DFT results

According to PBEsol-1/2 on O 2p and Zn 3d, cubic spinel ZnGa₂O₄ (shells: O 2p Zn 3d) has a PBEsol-1/2 band gap with O 2p and Zn 3d corrected of 4.97 eV.